Calculations on a Ca_Sr center in cubic SrTiO3 [Pm-3m] with DD-RSH-CAM yield a distance from the Ca atom to its nearest neighbour, O (charge +2) of 2.34 Å, a displacement of the Ca atom from the lattice site (charge +2) of 0.28 Å, a distance from the Ca atom to its nearest neighbour, O (charge 0) of 2.53 Å and a displacement of the Ca atom from the lattice site (charge 0) of 0.12 Å.